DFT results

| Formula | Case | Method | Result |
|---|---|---|---|
| transition structure for the gas-phase insertion reaction between SiH2Cl2 and SiF2 to give SiHCl2SiHF2 | reaction path with 2S+1 = 1 | ωB97X-D3(BJ) | Si···H separation in the bond undergoing cleavage 1.69 Å; breaking-bond Si-H MBO 0.49; d(Si–Si) of the forming bond 2.33 Å; Mayer bond order of the forming Si-Si bond 0.87; length of the forming Si–H bond 1.84 Å; forming-bond Si-H Mayer BO 0.43 |
| the product complex of the gas-phase ligand exchange SiH3N(CH3)2 + Al(C2H5)3 → SiH2(CH2CH3)(N(CH3)2) + AlH(C2H5)2 | singlet | ωB97X-D3(BJ) | interatomic distance R(Si-H) for the bond cleaved during the reaction 4.34 Å; silicon-hydrogen bond order from Mayer analysis for the bond that the reaction breaks 0.00; interatomic distance R(Al-C) for the bond cleaved during the reaction 3.64 Å; aluminum-carbon bond order from Mayer analysis for the bond that the reaction breaks 0.00; d(Si–C) for the bond formed by the reaction 1.86 Å; MBO of the Si–C bond that forms in the reaction 1.10 |
| abstraction saddle point of the gas-phase reaction SiH3N(CH3)2 + NH2 → SiH2N(CH3)2 + NH3 | along the doublet reaction coordinate | ωB97X-D3(BJ) | Si···H separation in the bond undergoing cleavage 1.60 Å; breaking-bond Si-H MBO 0.71; length of the forming N–H bond 1.53 Å; forming-bond N-H Mayer BO 0.30 |
| second transition state in the aqueous cleavage of the Si-H bond of Si-H on the dimer of a nine-atom cage cut from Si(100) and capped with H (a cluster model of silicon) by OH⁻ | 3 further explicit waters, etchant at 1 mol/L, associative path; at this point: Si-H breaks | B3LYP-D4/C-PCM | internuclear distance of the scissile Si–H bond to the leaving group 2.253 Å; imaginary frequency (absolute value) 154 cm-1 |
| gaseous SiH3(NHMe) | name: (methylamino)silane | ωB97X-D3(BJ) | central atom–ligand distance d(Si–H) 1.485 Å; interatomic distance d(Si-N) 1.718 Å; smallest angle between two Si–H bonds at the same Si atom 107 °; maximum H-Si-H angle 111 °; minimum bond angle θ(H–Si–N) 108 °; widest angle at silicon between Si–H and Si–N bonds 115 ° |
| gaseous SiH3Et | - | PBE0-D3(BJ) | coordination bond length Si-H, central atom to ligand 1.488 Å; coordination bond length Si-C, central atom to ligand 1.876 Å; intrinsic atomic orbital charge on the central Si 0.64 e; central-atom Si charge from Bader charge analysis 2.71 e |
| TS of the protolysis SiHCl3(g) + (CH3)2NNH2(g) → SiCl3NHN(CH3)2(g) + H2(g) | reaction path with 2S+1 = 1 | ωB97X-D3(BJ) | Si···H separation in the bond undergoing cleavage 1.74 Å; breaking-bond Si-H MBO 0.53; H···N separation in the bond undergoing cleavage 1.28 Å; breaking-bond H-N MBO 0.38; length of the forming Si–N bond 1.84 Å; forming-bond Si-N Mayer BO 0.87 |
| the gas-phase insertion SiH4 + SiH2 → Si2H6 | - | ωB97X-D3(BJ) | length of the reacting Si–H bond in the first reactant 1.48 Å; Mayer's bond order for the reacting silicon-hydrogen bond in the first-listed reactant 0.96; first reactant's Hirshfeld charge on silicon 0.29 e |
| gaseous SiHI⁺ | doublet, cation of: iodosilylene | ωB97X-D3(BJ) | interatomic distance d(Si-H) 1.495 Å; interatomic distance d(Si-I) 2.298 Å; bond angle ∠(H–Si–I) 118 ° |
| first transition state in the aqueous cleavage of the Si-H bond of Si(GeH3)(OH)2-H (a cluster model of SiGe) by F⁻ | 3 further explicit waters, etchant at 1 mol/L, associative path; at this point: Si-F forms | B3LYP-D4/C-PCM | internuclear distance of the scissile Si–H bond to the leaving group 1.508 Å; imaginary frequency (absolute value) 120 cm-1; length of the forming Si–F bond 2.111 Å; angle between the incoming and leaving groups at the reaction center 177 ° |
| transition structure for the gas-phase insertion reaction between SiH2(CH3)2 and SiH2 to give CH3SiH(CH3)SiH3 | S = 0 pathway, step 2 of 2 | ωB97X-D3(BJ) | interatomic distance R(Si-H) for the bond cleaved during the reaction 1.65 Å; silicon-hydrogen bond order from Mayer analysis for the bond that the reaction breaks 0.48; silicon–silicon distance for the bond formed by the reaction 2.49 Å; bond order (Mayer) of the Si-Si bond created by the reaction 0.59; d(Si–H) for the bond formed by the reaction 1.68 Å; MBO of the Si–H bond that forms in the reaction 0.47 |
| the transition state of the gas-phase abstraction SiHCl3 + H → SiCl3 + H2 | doublet path | ωB97X-D3(BJ) | Si···H separation in the bond undergoing cleavage 1.57 Å; breaking-bond Si-H MBO 0.75; d(H–H) of the forming bond 1.19 Å; Mayer bond order of the forming H-H bond 0.18 |
| the intermediate in the aqueous cleavage of the Si-H bond of SiH(SiH3)2-H (a cluster model of silicon) by OH⁻ | no further explicit waters, etchant at 1 mol/L, associative path; at this point: adduct | B3LYP-D4/C-PCM | internuclear distance of the scissile Si–H bond to the leaving group 1.487 Å; Si–O distance to the incoming group 1.759 Å; bond angle between the newly attached and departing groups 94 ° |
| gaseous SiHFClBr | name: bromochlorofluorosilane | ωB97X-D3(BJ) | interatomic distance d(Si-H) 1.465 Å; interatomic distance d(Si-F) 1.587 Å; interatomic distance d(Si-Cl) 2.023 Å; interatomic distance d(Si-Br) 2.182 Å; bond angle ∠(Br–Si–Cl) 110 °; bond angle ∠(Br–Si–F) 108 ° |
| first transition state in the aqueous cleavage of the Si-H bond of Si(SiH3)(SnH3)(OH)-H (a cluster model of SiGeSn) by HF | 3 further explicit waters, etchant at 1 mol/L, associative path; at this point: Si-F forms and 2 H transfers | B3LYP-D4/C-PCM | internuclear distance of the scissile Si–H bond to the leaving group 1.481 Å; imaginary frequency (absolute value) 190 cm-1; length of the forming Si–F bond 2.121 Å; angle between the incoming and leaving groups at the reaction center 82 ° |
| the intermediate in the aqueous oxidation of the Si-H bond of Si(SiH3)(CH3)(OH)-H (a cluster model of silicon with carbon) by peracetic acid | 3 further explicit waters, etchant at 1 mol/L, multistep oxidation; at this point: adduct | B3LYP-D4/C-PCM | internuclear distance of the scissile Si–H bond to the leaving group 1.491 Å |